Computed values

compound	space group	system	method	remark	result	experimental value
MoW3Se8	Pmm2	-	GLLB-SC	-	directional harmonic mean hole mass ⟨1/mh*⟩⁻¹ 0.917 mₑ	-
CoTiSi	Pnma	+3% [010] uniaxial strain	DFT (LDA)	-	theoretical band gap Eg 0.00 eV	-
BaZrAl8	C2/m	-	MACE-MPA-0 (machine-learned potential)	-	formation energy per atom -0.13 eV/atom	-
NiCoSi4	R-3m	+0.75% [11-20] uniaxial strain	DFT-r2SCAN	-	N(EF) 0.184 states/eV per atom	-
monoclinic Cr3Se4	C2/m	+0.8% uniaxial strain along [010]	DFT (LDA)	-	total magnetic moment per atom 1.42 μB per atom	-
Nb3Mo3CN5	P4mm	-	DFT-PBEsol	-	atomic volume 10.2 Å^3/atom	-
2H-aluminum nitride	-	-	DFT-HSE06	-	theoretical band gap Eg 5.55 eV	band gap 6.2 eV (2H, 300 K)
ZnMnTe2	R3m	-	DFT-PBE	not the ground state; doubtful: it includes the strain energy of another functional's geometry	energy relative to the P-3m1 phase -164.5 meV/atom	-
Mn2AlSb	P21	+2% uniaxial strain along [001]	MACE-MPA-0 (machine-learned potential)	-	strain energy 2.313 meV/atom; applied uniaxial stress (σ > 0 for tension) 2.389 GPa	-
Hg6CdCaS8	P-42m	at 2 GPa	HSE06@PBE	-	theoretical smallest valence-to-conduction band gap at the same k-point 1.083 eV	-
Mg3Hg3Zn2Se8	Cmm2	on the lattice of Cd3Hg3Zn2Se8	DFT-PBEsol	-	theoretical band gap Eg 0.50 eV	-
Zn2HgS3	P3m1	(0001) biaxial strain, ε = +0.5%	DFT-r2SCAN	-	directional harmonic mean hole mass ⟨1/mh*⟩⁻¹ 0.449 mₑ; strain energy 0.360 meV/atom; mean biaxial stress (tension positive) 0.614 GPa	-
Hf2TaCN2	Pm	-	DFT-PBEsol	-	formation energy per atom -1.50 eV/atom	-
NiTiZr2Si4	Pm	(010) biaxial strain, ε = -3%	DFT-PBEsol	-	density of electronic states g(E) within roughly 0.2 eV on either side of the Fermi level 0.527 states/eV per atom; strain energy 20.03 meV/atom; mean biaxial stress (tension positive) -6.621 GPa	-
Ti4CN3	Cmmm	(100) biaxial strain, ε = +0.5%	DFT-PBE	-	a 6.025 angstrom; lattice parameter b 8.581 angstrom; unit-cell parameter c 3.029 angstrom; ρ_calc 5.206 g/cc; mean distance to the closest neighbouring atom 2.129 angstrom; minimum first-shell coordination distance d_min of C 2.121 angstrom	-
rhombohedral Sb	R-3m	-2% biaxial strain in the (10-10) plane	vdW-DF-C09	-	strain energy 4.900 meV/atom; mean biaxial stress (tension positive) -1.397 GPa	-
RuCo3	R-3m	-3% biaxial strain in the (0001) plane	rSCAN	-	density of electronic states g(E) within roughly 0.2 eV on either side of the Fermi level 1.074 states/eV per atom; average Fermi velocity 3.479 10⁵ m/s; spin polarization P close to the Fermi level -28.46 %; largest local spin magnetic moment μ_spin 1.857 μ_B	-
GeSi2	P3m1	-	DFT-PBEsol	-	a 3.875 angstrom; unit-cell parameter c 19.21 angstrom; ρ_calc 3.426 g/cc; mean distance to the closest neighbouring atom 2.374 angstrom	-
MoW2S6	-	nanosheet	HSE03	-	theoretical smallest valence-to-conduction band gap at the same k-point 2.284 eV	-
InBAsSb	Pmm2	(001) biaxial strain, ε = -1%	PET-MAD-S 1.6 (machine-learned potential)	doubtful: it relaxed to a cell whose proportions differ from the given one's by over 8%	atomic volume 22.3 Å^3/atom	-
PtRu11	Pmm2	ε = +1.5% along [100], all other strain components zero	DFT-r2SCAN	-	density of electronic states g(E) within roughly 0.4 eV on either side of the Fermi level 0.858 states/eV per atom; strain energy 5.308 meV/atom; applied uniaxial stress (σ > 0 for tension) 8.095 GPa	-
Al4RhRu3	Im-3m	-	DFT-PBE	-	min. optical phonon freq. at Γ (imag. as negative) 107.8 cm⁻¹	-
Al3Ga3As2Sb4	Cm	-	DFT-PBEsol	-	theoretical band gap Eg 0.00 eV	-
NbCrCSi	R3m	-	MACE-MPA-0 (machine-learned potential)	-	min. optical phonon freq. at Γ (imag. as negative) 158.1 cm⁻¹	-